Simulation summary

| Formula | Theory | E_seg [eV per solute] | Weakest-bound solute segregation energy [eV] | Grain-boundary expansion eGB [Å] |
|---|---|---|---|---|
| Σ5(210) symmetric tilt grain boundary of Fe doped with Sn | spin-polarised PBE | -0.795 | -0.795 | 1.43 |